Simulation summary

compound; space group; system; functional; remark; result; experiment
cubic PdIn2; Fm-3m, #225; -; PET-OMAD-S (machine-learned potential); -; "shear modulus (Hill average) 20.22 GPa; Young's modulus (Hill average) 56.03 GPa; elastic constant C11 108.3 GPa; elastic constant C12 68.46 GPa; elastic constant C44 20.42 GPa; Poisson's ratio (Hill average) 0.386"; -
rhombohedral Ge2Si3C2; R3m, #160; -; r2SCAN+SOC; -; volume 15.0 Å³/atom; -
monoclinic GaAl3As2BiSb; Cm, #8; -; DFT-PBEsol; -; lowest optical phonon at the zone centre (negative if imaginary) 37.39 cm⁻¹; -
zinc-blende CdSe; F-43m; +2% uniaxial strain along [110], other dimensions held; DFT-r2SCAN; -; "mean distance to the nearest neighbour 2.672 Å; shortest distance from Cd to its first shell of neighbours 2.672 Å; longest distance from Cd to its first shell of neighbours 2.680 Å"; -
trigonal MgHgS2; P3m1, #156; +2.25% uniaxial strain along [1-100], other dimensions held; DD-RSH-CAM; -; computed band gap 1.95 eV; -
tetragonal Cd2SnSiP4; I-4, #82; -; DFT-PBEsol; -; lowest optical phonon at the zone centre (negative if imaginary) 59.58 cm⁻¹; -
SrN; C2/m; -; SOGGA; -; density of states within about 0.4 eV of the Fermi level 0.481 states/eV per atom; -
CaLiIn5; P4/mmm; on the lattice of CaZnIn5; DFT-r2SCAN; -; "mean distance to the nearest neighbour 2.979 Å; mean distance from the Li site to its 8 nearest neighbours 2.864 Å"; -
BaZrAsPO8; Cm; -; DFT-HSE06; doubtful: the cell and its end members may not have kept one structure; energy of mixing from BaZrAs2O8 and BaZrP2O8 in the C2/m structure 3.787 meV/atom; -
Zr2ZnIn; Pmmm; -; DFT-HSE06; -; "transverse speed of sound in a polycrystal 2.497 km/s; elastic Debye temperature 304.8 K"; -
monoclinic W5Ta4; C2/m, #12; -; EAM (force field); without LO-TO splitting; highest zone-center phonon frequency 201 cm-1; -
trigonal SrInP; P3m1, #156; -; RPA@r2SCAN; -; formation energy -0.77 eV/atom; -
orthorhombic Cs2PdS2; Immm, #71; -; WC; -; volume 28.0 Å³/atom; -
hexagonal ZrNiSb; P63mc, #186; -; DFT (LDA); -; density of states within about 0.2 eV of the Fermi level 0.483 states/eV per atom; -
trigonal TiAlSi; P3212, #153; -; DFT-PBEsol; -; lowest optical phonon at the zone centre (negative if imaginary) 83.10 cm⁻¹; -
orthorhombic B4P2AsSb; Pmm2, #25; -; DFT-PBEsol; -; bulk modulus 143 GPa; -
rock-salt BaO; Fm-3m, #225; +2.4% uniaxial strain along [001], other dimensions held; DSH; -; computed smallest direct gap 4.639 eV; unstrained BaO (NaCl type, Fm-3m): smallest direct gap 3.98 eV (single crystal, 2 K, direct gap at X point)
rhombohedral CdIn2SiO6; R3, #146; +1.5% biaxial strain in the (0001) plane; B3LYP; -; computed band gap 3.23 eV; -
hexagonal Sc4SnC2Sb; P-6m2, #187; -; MACE-MPA-0 (machine-learned potential); -; formation energy -0.74 eV/atom; -
FrRbTiCl6; F-43m; -; DFT-PBEsol; without LO-TO splitting; highest zone-center phonon frequency 326 cm-1; -
tetragonal Sr2SeH2; I4/mmm, #139; -; DFT-HSE06; -; computed band gap 3.08 eV; -
orthorhombic Sr2Mg4BiSb3; Amm2, #38; -; PBEsol+D3(BJ); -; bulk modulus 42 GPa; -
tetragonal Hf4RhPd; P4/mmm, #123; -; DFT-HSE06; -; density of states within about 0.2 eV of the Fermi level 0.560 states/eV per atom; -
rhombohedral Rb4SeTe; R-3m, #166; -2.4% biaxial strain in the (11-20) plane; DFT-HSE06; -; "computed smallest direct gap 2.699 eV; energy relative to the unstrained cell 3.982 meV/atom; mean in-plane stress, positive in tension -0.567 GPa"; -